Simulation summary

Crystal  Symmetry  Case  Theory  Remark  Result
Ga2O3 in the amorphous state  -  O atom (neighbours Ga at 1.83 Å (which has 4 O), Ga at 1.85 Å (4 O), Ga at 1.86 Å (5 O); 2.79 Å from the defect) at an O vacancy (charge +2; the missing O was bonded to 2 Ga; nearest metals Ga at 2.5 Å, Ga at 2.9 Å, Ga at 3.2 Å, Ga at 3.4 Å and Ga at 3.6 Å)  HSE06 ΔSCF on r2SCAN geometries  not checked against measurements; a learned potential made the glass; includes a lasting rearrangement of the glass; without the cell's charged background, about 0.2 eV higher per unit of positive charge  core-level O 1s binding-energy shift (relative to its element's mean in the defect-free film) 1.07 eV
cubic Y2O3  -  Y-site Si complexed with O-site N, charge 0, on the Y site with 6 O at 2.25 to 2.33 Å, atom: O with 1 Si at 1.73 Å and 3 Y at 2.43 to 2.47 Å, 1.7 Å from the defect  r2SCAN ΔSCF  such values missed their lab check  core-level O 1s binding-energy shift (relative to the perfect crystal) 0.88 eV; initial-state part of the O 1s shift (relative to the perfect crystal) 0.60 eV; final-state (screening) part of the O 1s shift (relative to the perfect crystal) 0.28 eV
bare TiN (100) substrate  -  O atom (in OH; bonded to H, and to Ti of the surface) of the adsorbed product of the step H2O → OH* + H* (H2O dissociates at a bond to H), coverage 0.86 per nm²  r2SCAN ΔSCF on r2SCAN+rVV10 geometries  not checked against measurements; the product may have lower forms  core-level O 1s binding-energy shift (relative to O bonded to 2 H in gaseous H2O, after adding the adsorbate-free surface's work function) -6.48 eV; initial-state part of the O 1s shift (relative to O bonded to 2 H in gaseous H2O, after adding the adsorbate-free surface's work function) -1.76 eV; final-state (screening) part of the O 1s shift (relative to O bonded to 2 H in gaseous H2O, after adding the adsorbate-free surface's work function) -4.72 eV
bare Cu2O (111) substrate  -  O atom (bonded to H and C; donating 2 H bonds to O) of intact adsorbed acetylacetone (enol), coverage 0.81 per nm²  HSE06 ΔSCF on r2SCAN+rVV10 geometries  not checked against measurements; another termination may be more stable; the surface is metastable, as it has a lower form; includes a rearrangement of the slab; less sure, as electrons probably drifted into a level that the hole pulls down  core-level O 1s binding-energy shift (relative to O bonded to H and C in gaseous Hacac) 0.09 eV
amorphous Ga-Zn mixed oxide with a molar Ga-to-Zn ratio of 1:1  -  O atom (neighbours Ga at 1.88 Å (which has 4 O), Ga at 1.89 Å (4 O), Zn at 1.99 Å (4 O); 2.38 Å from the defect) at an O vacancy holding one H (charge +1; as H on metal; the missing O was bonded to 2 Ga and 2 Zn; nearest metals Ga at 1.8 Å, Ga at 2.1 Å, Zn at 2.4 Å, Zn at 2.4 Å and Zn at 3.5 Å)  HSE06 ΔSCF on r2SCAN geometries  not checked against measurements; a learned potential made the glass; without the cell's charged background, about 0.2 eV higher per unit of positive charge  core-level O 1s binding-energy shift (relative to its element's mean in the defect-free film) 0.29 eV
amorphous mixed oxide of indium, gallium and zinc in the atomic proportions 1:1:4  -  O atom (of a hydroxyl; neighbours Zn at 2.03 Å (which has 4 O), Zn at 2.04 Å (4 O), Zn at 2.14 Å (4 O); H at 0.985 Å; 0.98 Å from the defect) at interstitial H (charge -1; as a hydroxyl; nearest metals Zn at 2.5 Å, Zn at 2.5 Å, Zn at 2.5 Å, Zn at 2.8 Å and Ga at 3.2 Å)  r2SCAN ΔSCF  a learned potential made the glass; it may ionize in a larger cell; metals trap two of the electrons, and in HSE06 such forms are almost never as stable as charge +1; without the cell's charged background, about 0.2 eV higher per unit of positive charge  core-level O 1s binding-energy shift (relative to its element's mean in the defect-free film) 1.59 eV
monoclinic HfO2  #14  Hf-site Y complexed with Hf-site Lu, charge 0, atom: O with 1 O at 1.50 Å, 1 Hf at 2.20 Å, 1 Lu at 2.20 Å and 1 Y at 3.02 Å, 2.2 Å from the defect  r2SCAN ΔSCF  such values missed their lab check; less sure, as charge may have moved towards the hole  core-level O 1s binding-energy shift (relative to the same site in the perfect crystal) 2.45 eV; core-level O 1s binding-energy shift (relative to the mean over O's sites in the perfect crystal) 2.21 eV; final-state (screening) part of the O 1s shift (relative to the same site in the perfect crystal) 0.01 eV
amorphous In2O3  -  O atom (neighbours In at 2.07 Å (which has 5 O), In at 2.19 Å (5 O), In at 2.24 Å (5 O), In at 2.46 Å (6 O); 2.88 Å from the defect) at an O vacancy holding one H (charge +1; as H on metal; the missing O was bonded to 4 In; nearest metals In at 2.2 Å, In at 2.3 Å, In at 2.3 Å, In at 2.6 Å and In at 3.9 Å)  r2SCAN ΔSCF  not checked against measurements; a learned potential made the glass; without the cell's charged background, about 0.2 eV higher per unit of positive charge  core-level O 1s binding-energy shift (relative to its element's mean in the defect-free film) 0.32 eV
non-crystalline HfO2 confined between the (001) faces of two TiN electrodes  -  O atom (bonded to 3 Hf at 1.99 to 2.31 Å; 2.7 Å from the defect's centre; 4.0 Å into the amorphous HfO2 from the electrode's outer plane) at interstitial O (1.9 Å into the amorphous HfO2 from the electrode's outer plane) in a stack  LAK ΔSCF on r2SCAN geometries  atoms' shifts narrowly missed their lab check; one small model of the interface; the stack has a lower, rebuilt form; includes a wider rearrangement of the stack; atoms move off their sites; the shift's zero is unsure by a few tenths of an eV  core-level O 1s binding-energy shift (relative to the mean line 3 to 5.5 Å from the metal in the amorphous HfO2 without the defect) -0.70 eV
periclase (MgO)  -  Mg-site Pb, charge 0, atom: O with 5 Mg at 1.95 to 2.16 Å and 1 Pb at 2.34 Å, 2.3 Å from the defect  r2SCAN ΔSCF  such values missed their lab check  core-level O 1s binding-energy shift (relative to the perfect crystal) -0.57 eV; initial-state part of the O 1s shift (relative to the perfect crystal) -0.11 eV; final-state (screening) part of the O 1s shift (relative to the perfect crystal) -0.46 eV
pristine Cu(111)  -  O atom (bonded to C and Si, and to Cu of the surface; one of 2 alike) of intact adsorbed SiMe2(OMe)2, coverage 1.14 per nm²  r2SCAN ΔSCF on r2SCAN+rVV10 geometries  not checked against measurements; the hole is probably overscreened in this small cell  core-level O 1s binding-energy shift (relative to O bonded to C and Si in gaseous SiMe2(OMe)2, after adding the adsorbate-free surface's work function) -0.01 eV; final-state (screening) part of the O 1s shift (relative to O bonded to C and Si in gaseous SiMe2(OMe)2, after adding the adsorbate-free surface's work function) -2.24 eV
amorphous In-Ga mixed oxide with a molar In-to-Ga ratio of 2:1  -  O atom (neighbours In at 2.08 Å (which has 4 O), In at 2.23 Å (5 O), In at 2.24 Å (6 O); 3.19 Å from the defect) at interstitial H (charge -1; as H on metal; nearest metals In at 1.8 Å, In at 2.0 Å, In at 2.1 Å, Ga at 3.2 Å and In at 3.5 Å)  LAK ΔSCF on r2SCAN geometries  not checked against measurements; a learned potential made the glass; usually not the lowest form at this charge; without the cell's charged background, about 0.2 eV higher per unit of positive charge  core-level O 1s binding-energy shift (relative to its element's mean in the defect-free film) -0.07 eV
amorphous mixed oxide of indium, gallium and zinc in the atomic proportions 2:3:1  -  O atom (neighbours Zn at 1.91 Å (which has 4 O), In at 2.09 Å (5 O), In at 2.11 Å (5 O); 2.46 Å from the defect) at an O vacancy (charge 0; the missing O was bonded to 2 In and 1 Ga; nearest metals Ga at 1.5 Å, In at 1.7 Å, In at 2.5 Å, Ga at 2.8 Å and Zn at 3.1 Å)  LAK ΔSCF on r2SCAN geometries  not checked against measurements; a learned potential made the glass  core-level O 1s binding-energy shift (relative to its element's mean in the defect-free film) -0.06 eV
orthorhombic Hf0.5Zr0.5O2(100) on amorphous SiO2  -  O atom (bonded to 1 Si at 1.61 Å, 1 Hf at 2.17 Å and 1 Zr at 2.35 Å; 4.1 Å from the defect's centre; 0.1 Å into the amorphous SiO2 from the interface) at an O vacancy (charge +2; 3.0 Å into the orthorhombic Hf0.5Zr0.5O2 from the interface) in a stack  PBEsol ΔSCF on HSE06 geometries  atoms' shifts narrowly missed their lab check; one small model of the interface; the alloy is an ordered stand-in; includes this model's interface dipole  core-level O 1s binding-energy shift (relative to the mean line inside the orthorhombic Hf0.5Zr0.5O2 without the defect) 1.07 eV; initial-state part of the O 1s shift (relative to the mean line inside the orthorhombic Hf0.5Zr0.5O2 without the defect) 0.42 eV; final-state (screening) part of the O 1s shift (relative to the mean line inside the orthorhombic Hf0.5Zr0.5O2 without the defect) 0.65 eV
AlN(0001) surface with 3/4 of the topmost Al atoms terminated by OH and the remaining 1/4 by H2O  -  O atom (in C2H3O2; bonded to C, and to Al of the surface) of reacted acetic acid (split into C2H3O2 (on Al) and H (on O)), coverage 1.00 per nm²  r2SCAN ΔSCF on r2SCAN+rVV10 geometries  not checked against measurements; the slab has an unscreened polarization field; the surface is metastable, as it has a lower form; other products may be lower  core-level O 1s binding-energy shift (relative to O bonded to C in gaseous AcOH) -0.86 eV; initial-state part of the O 1s shift (relative to O bonded to C in gaseous AcOH) 0.82 eV; final-state (screening) part of the O 1s shift (relative to O bonded to C in gaseous AcOH) -1.68 eV
pristine Mo(110)  -  O atom (bonded to C and Ru, and to Mo of the surface; one of 3 alike) of intact adsorbed Ru(acac)3, coverage 0.65 per nm²  RPBE ΔSCF on r2SCAN+rVV10 geometries  not checked against measurements; partly dissociated, with a bond stretched by over 18%; at best metastable, as a reacted form is lower  core-level O 1s binding-energy shift (relative to O bonded to 2 H in gaseous H2O, after adding the adsorbate-free surface's work function) -3.88 eV